DFT results

| Crystal | System | Theory | Remark | Result |
|---|---|---|---|---|
| Si dangling bond (backed by two Si and one Ge) with added F near the interface of nitrided SiO2 on Si0.75Ge0.25(110) strained to Si | d_int = 1.0 Å (in Si0.75Ge0.25, from interface #2) | r²SCAN | one site in one model; the site was built around H, so may be tight; a lower structure may be missing; not checked against measurements | E_b(F) at constant q = 0 (vs. free F atom, E_b > 0 means bound) 5.73 eV; E_b vs. free F atom (E_F = E_V of Si0.75Ge0.25, positive when bound) 5.73 eV; F binding energy E_b (free-atom reference, positive if bound, E_F at Si0.75Ge0.25 midgap) 5.73 eV; binding energy relative to an isolated F atom with the Fermi level at the conduction band minimum of Si0.75Ge0.25 (positive = bound) 5.61 eV |
| near-interface F-decorated C_Si defect in the polar-face SiO2/4H-SiC stack | distance from interface 1 5.8 Å, within 4H-SiC, (0001) Si-face in contact with SiO2 | HISS | one site in one model; includes a wider rearrangement of the stack; not checked against measurements | binding energy with respect to free atomic fluorine (positive when bound) for E_F at the valence band edge of 4H-SiC 3.79 eV |
| oxygen vacancy with incorporated fluorine near the interface between amorphous Al2O3 and the amorphous SiO2 beneath it | distance from interface 2 into the amorphous Al2O3: 1.2 Å | HISS | one site in one model; a lower structure may be missing; not checked against measurements | energy gain on capture of a free F atom (positive if bound), Fermi level at the a-Al2O3 valence band maximum 1.95 eV; energy gain on capture of a free F atom (positive if bound), Fermi level at the centre of the a-Al2O3 gap 5.20 eV |
| oxygen vacancy with incorporated fluorine near the interface between amorphous HfO2 and the amorphous SiO2 beneath it | distance from interface 1 into the amorphous HfO2: 2.0 Å | r²SCAN | one site in one model; a nearby site is lower; a lower state of another sort isn't counted; not checked against measurements | E_b(F) at constant q = +1 (vs. free F atom, E_b > 0 means bound) 7.37 eV |
| V_As–F complex near the Al2O3/cation-terminated In0.5Ga0.5As(001) interface | 7.9 Å into In0.5Ga0.5As from interface 1 (cation-terminated top (001) face of In0.5Ga0.5As, in contact with Al2O3) | r²SCAN | one site in one model; not checked against measurements | E_b(F) at constant q = +1 (vs. free F atom, E_b > 0 means bound) 4.47 eV; E_b(F) at constant q = 0 (vs. free F atom, E_b > 0 means bound) 5.19 eV; E_b vs. free F atom (E_F = E_V of In0.5Ga0.5As, positive when bound) 4.80 eV; F binding energy E_b (free-atom reference, positive if bound, E_F at In0.5Ga0.5As midgap) 4.80 eV; binding energy relative to an isolated F atom with the Fermi level at the conduction band minimum of In0.5Ga0.5As (positive = bound) 4.89 eV |
| a Ge dangling bond (backed by two Ge and one Si) with added F near the interface of SiO2 on relaxed Si0.25Ge0.75(001) | 0.5 Å into the Si0.25Ge0.75 from interface 2 | r²SCAN | one site in one model; the site was built around H, so may be tight; a lower structure may be missing; not checked against measurements | E_b(F) at constant q = 0 (vs. free F atom, E_b > 0 means bound) 4.97 eV; E_b vs. free F atom (E_F = E_V of Si0.25Ge0.75, positive when bound) 4.77 eV; F binding energy E_b (free-atom reference, positive if bound, E_F at Si0.25Ge0.75 midgap) 4.53 eV; binding energy relative to an isolated F atom with the Fermi level at the conduction band minimum of Si0.25Ge0.75 (positive = bound) 4.29 eV |
| substitutional nitrogen (N_O) with additional fluorine near the a-SiO2/a-InGaZnO4 heterointerface | distance from interface 1 into the amorphous InGaZnO4: 1.3 Å | r²SCAN | one site in one model; includes a wider rearrangement of the stack; an unsure charge correction; its depth differs with its charge; not checked against measurements | E_b(F) at constant q = +6 (vs. free F atom, E_b > 0 means bound) 5.81 eV; E_b(F) at constant q = +4 (vs. free F atom, E_b > 0 means bound) 4.89 eV; E_b(F) at constant q = +3 (vs. free F atom, E_b > 0 means bound) 4.44 eV; E_b(F) at constant q = +2 (vs. free F atom, E_b > 0 means bound) 4.82 eV; E_b(F) at constant q = +1 (vs. free F atom, E_b > 0 means bound) 4.52 eV |
| V_O–F complex near the a-SiO2/1L-MoS2 interface | distance from interface 1 into the amorphous SiO2: 1.8 Å | r2SCAN+rVV10 | one site in one model; includes a wider rearrangement of the stack; not checked against measurements | E_b(F) at constant q = +1 (vs. free F atom, E_b > 0 means bound) 7.00 eV; E_b(F) at constant q = 0 (vs. free F atom, E_b > 0 means bound) 5.11 eV; energy to remove the bound F as a free atom, with E_F at the VBM of monolayer MoS2 6.01 eV; binding energy of F relative to the free atom (positive = bound), Fermi energy at the gap centre of monolayer MoS2 5.62 eV; E_b relative to an isolated F atom (positive if bound), E_F at the conduction-band minimum of monolayer MoS2 5.11 eV |
| an O vacancy with added F near the interface of amorphous La2O3 on amorphous SiO2 | 1.8 Å into the amorphous La2O3 from interface 1 | HISS | one site in one model; not checked against measurements | E_b(F) at constant q = 0 (vs. free F atom, E_b > 0 means bound) 7.32 eV; binding energy with respect to atomic F (positive = exothermic binding) at E_F = E_C of amorphous La2O3 7.78 eV |
| F-decorated V_O near the interface between the (100) face of orthorhombic Hf0.5Zr0.5O2 and amorphous SiO2 | distance from interface 1 into the amorphous SiO2: 5.7 Å | r²SCAN | one site in one model; not checked against measurements | E_b(F) at constant q = 0 (vs. free F atom, E_b > 0 means bound) 4.90 eV; binding energy (positive if bound) relative to a free F atom (Fermi level at the CBM of orthorhombic Hf0.5Zr0.5O2) 4.90 eV |
| a Ge dangling bond (backed by two Si and one Ge) with added F near the interface of SiO2 on relaxed Si0.5Ge0.5(001) | 0.5 Å into the Si0.5Ge0.5 from interface 2 | HISS | one site in one model; the site was built around H, so may be tight; a lower structure may be missing; not checked against measurements | E_b(F) at constant q = 0 (vs. free F atom, E_b > 0 means bound) 4.89 eV; E_b vs. free F atom (E_F = E_V of Si0.5Ge0.5, positive when bound) 4.89 eV; F binding energy E_b (free-atom reference, positive if bound, E_F at Si0.5Ge0.5 midgap) 4.74 eV; binding energy relative to an isolated F atom with the Fermi level at the conduction band minimum of Si0.5Ge0.5 (positive = bound) 4.15 eV |
| HfO2/SiO2/Si(110) | Si dangling bond (backed by three Si, a centre of the Pb family) with added F near the interface, 0.6 Å from the bottom SiO2/Si(110) interface (interface 4), on the Si side | HISS | one site in one model; the site was built around H, so may be tight; a lower structure may be missing; not checked against measurements | E_b(F) at constant q = 0 (vs. free F atom, E_b > 0 means bound) 5.72 eV; binding energy relative to an isolated F atom with the Fermi level at the Si valence band maximum (positive = bound) 5.64 eV; binding energy referenced to a single F atom in vacuum (Fermi level midway between the Si VBM and CBM, positive for exothermic binding) 5.72 eV; binding energy relative to an isolated F atom with the Fermi level at the Si conduction band minimum (positive = bound) 5.55 eV |
| N_2O≡Si• dangling bond with added F, near the Si2N2O/Si(001) interface | distance from interface 1 into the amorphous Si2N2O: 3.5 Å | HISS | one site in one model; the site was built around H, so may be tight; a lower structure may be missing; not checked against measurements | E_b(F) at constant q = 0 (vs. free F atom, E_b > 0 means bound) 6.75 eV; binding energy relative to an isolated F atom with the Fermi level at the Si valence band maximum (positive = bound) 6.75 eV; binding energy referenced to a single F atom in vacuum (Fermi level midway between the Si VBM and CBM, positive for exothermic binding) 6.75 eV; binding energy relative to an isolated F atom with the Fermi level at the Si conduction band minimum (positive = bound) 6.75 eV |